Simulation summary

Compound; Symmetry; System; Functional; Remark; Substitution energy [eV]
cubic ordered BaZr0.5Ti0.5O3; Fm-3m, cubic; substitutional La on the Zr site, 1 in 4; DFT-PBEsol; -; 4.29
RuAgF6; P-31c; Ir substituting for Ru, 1 in 6; DFT-PBEsol; -; 1.64
trigonal ordered In0.25Ga0.5Al0.25Se; P3m1, trigonal; substitutional Zn on the Al site (next to 1 In and 3 Se), 1 in 6; r2SCAN+rVV10; doubtful: it includes the strain energy of another functional's geometry; 0.82
tetragonal RhNi3Al4; P4/mmm, tetragonal; substitutional Mn on the Ni site (site 1 of 2), 1 in 12; optB88-vdW; doubtful: it includes the strain energy of another functional's geometry; 0.79
LaTiNbO6; C2; S substituting for O (site 2 of 6), 1 in 24; DFT-PBEsol; doubtful: the cells may differ in a second way, such as a distortion that only some of them made, so their differences needn't come from the stated change; 3.27
tetragonal Hf4ZnGa; P4/mcc, tetragonal; substitutional Si on the Ga site, 1 in 4; DFT-PBEsol; -; -1.00
AgIn5Te8; P-42m; Se substituting for Te (next to 1 Ag and 2 In), 1 in 16; PET-MAD-S 1.6+D3(BJ) (machine-learned potential); -; -0.28
rhombohedral Ge2Bi2Te5; R3m, rhombohedral; substitutional Zn on the Bi site (site 2 of 2), 1 in 8; rVV10; -; -0.06